First-principles data

orthorhombic Mo₁₃W₃ in Amm2 was studied in r2SCAN, where its resistivity times mean free path along worst axis equals 7.46 ×10⁻¹⁶ Ω m².
rhombohedral Co₃RhZr₄ in R3̄m was studied in r2SCAN, where its resistivity times mean free path along worst axis equals 14.2 ×10⁻¹⁶ Ω m² and its spin polarisation of current equals 28 %.